First-principles data

DFT (PBEsol) gives SnHfS<sub>3</sub> in Pnma, orthorhombic a formation energy of -1.17 eV/atom.
DFT (r2SCAN) predicts that neutral antisite lanthanum on the gold sublattice in LaAuGa<sub>2</sub> in R-3m, rhombohedral (32-atom cell, from the pure elements) has a formation energy of 1.68 eV.
hybrid DFT (HSE06) gives Sr<sub>2</sub>MnCu<sub>3</sub>As<sub>4</sub> in P-4m2, tetragonal (remark: not the ground state) a formation energy of -0.69 eV/atom.
DFT (PBEsol) predicts that an iridium-for-gold substitution (next to 10 Au and 2 Sn) in ζ′-Au<sub>5</sub>Sn (1 in 20) (remark: doubtful) has a substitution energy of 1.08 eV.
r2SCAN+SOC gives a germanium-for-tin substitution (8-fold site) in Sr<sub>2</sub>AgSn<sub>5</sub> in I4mm, tetragonal (1 in 20) a density of states within about 0.4 eV of the Fermi level of 0.372 states/eV per atom.
DFT-LDA predicts that an arsenic-for-antimony substitution in EuMg<sub>2</sub>Sb<sub>2</sub> in P-3m1, trigonal (25% As) has a density of states within about 0.4 eV of the Fermi level of 1.353 states/eV per atom, a spin polarisation near the Fermi level of 96.34 %, a net spin moment of the cell of 13.97 μB and a largest spin moment on one atom of 6.785 μB.
r2SCAN+D3(BJ) predicts that RbO<sub>8</sub> in P4/mmm, tetragonal has a lattice constant a of 5.064 Å and a lattice constant c of 5.408 Å.
hybrid DFT (HSE06) gives the (001) surface plane of AuSn<sub>2</sub> in C2/c, monoclinic (6.4 Å film) (remark: doubtful: it includes the strain energy of another functional's geometry) a surface energy of 0.55 J/m2.
hybrid DFT (HSE06) gives BaCaFeN2 in C2/m (remark: not the ground state; doubtful) a calculated band gap of 0.80 eV.
PBEsol+DMFT gives a neutral selenium-site vacancy (site 4 of 4) in Ta<sub>3</sub>CrSe<sub>8</sub> in P-6m2, hexagonal (36-atom cell) (remark: not the ground state) a largest lasting moment of a d shell in the paramagnet of 2.567 μB and a largest instantaneous moment of a d shell of 3.013 μB.
HSEsol predicts that a neutral tellurium-site vacancy in Pb<sub>3</sub>Se<sub>2</sub>Te in P2/m, monoclinic (24-atom cell) has a calculated widest gap near the Fermi level of 0.457 eV and a calculated gap between filled and empty levels of 0.127 eV.
DFT (r2SCAN) predicts that the (11-20) surface plane of MgTi<sub>4</sub>InN<sub>2</sub> in P-6m2, hexagonal (7.6 Å film) has a mean distance to the nearest neighbour of 2.247 Å, a distance between the film's outermost nuclei of 6.450 Å and a shortest distance between two atoms of 1.924 Å.
DFT-LDA gives B<sub>6</sub>N<sub>3</sub>P<sub>2</sub>As in P3m1, trigonal a density of states within about 0.4 eV of the Fermi level of 0.044 states/eV per atom.
DFT (r2SCAN) predicts that a neutral F-site vacancy in sodium hexafluorobismuthate in R-3, rhombohedral (32-site supercell) has a net spin moment of the cell of 1 μB and a largest spin moment on one atom of 0.167 μB.
hybrid DFT (HSE06) predicts that Li<sub>3</sub>Al<sub>2</sub>GaO<sub>6</sub> in C2/m, monoclinic (remark: doubtful: it includes the strain energy of another functional's geometry) has an energy of mixing from LiAlO2 and LiGaO2 in the R-3m structure of 7.719 meV/atom.
r2SCAN+rVV10 gives Pb3SrO4 in Cmmm a volume of 17.2 Å³/atom.
DFT (PBEsol) predicts that the (100) surface plane of IrGe in Pnma, orthorhombic (13.9 Å film) has a work function of 4.86 eV.
DFT (r2SCAN) gives the (11-20) surface of CoNi3Cu2 in P3m1 (6.2 Å film) a surface energy of 2.27 J/m2.
HISS gives the (110) surface plane of ScMoO<sub>4</sub>F in C2/m, monoclinic (10.5 Å film) an electron affinity of 4.58 eV.
HSE03 gives MnZrS3 in P21/m a largest spin moment on one atom of 4.396 μB.
hybrid DFT (HSE06) predicts that IrO<sub>2</sub> in P4<sub>2</sub>/mnm, tetragonal (remark: doubtful: it includes the strain energy of another functional's geometry) has a formation energy of -0.76 eV/atom. Experimentally, it has a formation enthalpy of -242.7 kJ/mol (298.15 K).
DFT (r2SCAN) gives neutral interstitial boron in Ta<sub>4</sub>VN<sub>5</sub> in P-6m2, hexagonal (40-atom cell) a density of states within about 0.4 eV of the Fermi level of 0.182 states/eV per atom.
vdW-DF-C09 gives the (010) surface plane of Na<sub>2</sub>CrF<sub>4</sub> in P2<sub>1</sub>/c, monoclinic (18.7 Å film) a largest spin moment on one atom of 3.679 μB.
hybrid DFT (HSE06) predicts that Cu2HfSSe2 in C2/m has a lattice constant a of 18.87 Å, a lattice constant b of 3.838 Å, a lattice constant c of 6.860 Å, a density of 6.657 g/cm³, a mean distance to the nearest neighbour of 2.409 Å and a β of the conventional cell of 95.44 °.